DFT results

crystal & space group & system & functional & remark & result \\
\hline
Al$_{5}$AgCo$_{4}$ & P4/mmm & - & r2SCAN meta-GGA & - & density of states within about 0.2 eV of the Fermi energy 0.449 states/eV per atom \\
SnAgLa$_{3}$S$_{7}$ & P6$_{3}$ & S-site I (site 3 of 3), substituted fraction x = 1/28 & SevenNet-0 (machine-learned potential) & - & ΔE$_{sub}$ 0.45 eV \\
SnSi$_{7}$ & P2$_{1}$/m & Sn-site Al, substituted fraction x = 1/8 & r2SCAN meta-GGA & - & density of states within about 0.4 eV of the Fermi energy 0.117 states/eV per atom \\
Na3Sr3Sb2Bi & - & (10-10) film, about 14 Å thick (on the ordered crystal's own axes), with Ba for the outermost Sr & HSE06 hybrid DFT & - & ionization potential 2.60 eV \\
wolframite-type InVO4 & P2/c & (001) surface, 9.8 Å film & PBEsol+U & - & conduction band minimum below the vacuum level 4.82 eV \\
Ti$_{3}$Hf$_{3}$C$_{2}$N$_{4}$ & P3m1 & - & HSE06 hybrid DFT & - & density of states within about 0.4 eV of the Fermi energy 0.259 states/eV per atom \\
Cu2Al & - & (001) film, about 8 Å thick ({0001} on the underlying hexagonal axes) & r2SCAN meta-GGA & - & computed band-gap energy 0.00 eV \\
InCsBr$_{3}$ & R$\bar{3}$ & - & DFT-LDA & - & conduction-band effective mass 0.24 m_e \\
germanium disulphide & Fdd2 & Ge-site Rh (site 2 of 2), substituted fraction x = 1/12 & DFT (PBEsol) & - & ΔE$_{sub}$ 1.53 eV \\
NiPt$_{2}$HfSi$_{4}$ & Pm & - & r2SCAN meta-GGA & - & cell length a 5.417 Å; unit-cell parameter b 3.707 Å; c-axis lattice parameter 5.946 Å \\
ScTe$_{4}$ & P4/mcc & (100) surface plane, 12.6 Å thick film & r²SCAN+SOC & - & ionization potential 5.26 eV \\
ZnRaPF & P4/nmm & Ra-site Ba, doped with 25% barium & HISS+SOC & - & computed largest spacing between adjacent energy levels near the Fermi level 1.345 eV; computed highest occupied to lowest unoccupied eigenvalue gap 1.345 eV \\
Sc4Rh2AuCu & R-3m & (10-10) surface, 5.3 Å film & SOGGA & - & density of states within about 0.2 eV of the Fermi energy 0.845 states/eV per atom \\
Cu$_{4}$Mg$_{2}$Ca & I4/mcm & (101) surface plane, 11.1 Å thick film & r2SCAN meta-GGA & - & surface energy γ 1.07 J m-2 \\
Pt$_{3}$Hf$_{2}$Mg$_{2}$ & R$\bar{3}$m & (10$\bar{1}$1) surface plane, 3.9 Å thick film & r2SCAN meta-GGA & - & work function 3.22 eV \\
Au8Cu & I4/mmm & (001) surface, 3.9 Å film & DFT (PBEsol) & - & surface energy γ 1.29 J m-2 \\
Al$_{5}$RhRu$_{4}$ & - & (110)-oriented film, ≈9-Å-thick layer, film plane {310} in the underlying cubic frame, outermost Al exchanged for In & optB88-vdW & - & density of states within about 0.2 eV of the Fermi energy 0.839 states/eV per atom \\
AlGa$_{3}$In$_{4}$N$_{8}$ & Cmm2 & N-site C (next to 3 Ga and 1 In), substituted fraction x = 1/16 & MS-B86bl & - & computed largest spacing between adjacent energy levels near the Fermi level 0.329 eV; computed highest occupied to lowest unoccupied eigenvalue gap 0.000 eV \\
Sc$_{3}$YO$_{6}$ & Pmn2$_{1}$ & - & mBEEF & doubtful: it includes the strain energy of another functional's geometry & alloy formation enthalpy from the Pnma parent compounds Sc$_{2}$O$_{3}$ and Y$_{2}$O$_{3}$ 51.45 meV per atom \\
Ag$_{2}$RhCa$_{8}$ & C2/m & (100) surface plane, 8.7 Å thick film & DFT (PBEsol) & - & work function 2.82 eV \\
VK$_{2}$FCl$_{4}$ & P4/mmm & neutral F vacancy, 32 atoms/cell & SOGGA & - & density of states within about 0.4 eV of the Fermi energy 0.372 states/eV per atom; spin polarisation in the vicinity of the Fermi level 100 %; net magnetic moment of the simulation cell (spin only) 8.999 μB; largest on-site spin moment 2.107 μB \\
PtPdSb$_{2}$ & P$\bar{3}$m1 & (10$\bar{1}$0) surface plane, 14.3 Å thick film & r2SCAN meta-GGA & - & computed band-gap energy 0.00 eV \\
Zn$_{3}$HgSTe$_{3}$ & Amm2 & neutral Te vacancy (next to 4 Zn), 32 atoms/cell & GW (G0W0 from r²SCAN) & - & computed largest spacing between adjacent energy levels near the Fermi level 0.902 eV; computed highest occupied to lowest unoccupied eigenvalue gap 0.902 eV \\
Pd$_{2}$Ta & Immm & Ta-site Sn, substituted fraction x = 1/9 & r2SCAN meta-GGA & - & ΔE$_{sub}$ 0.44 eV \\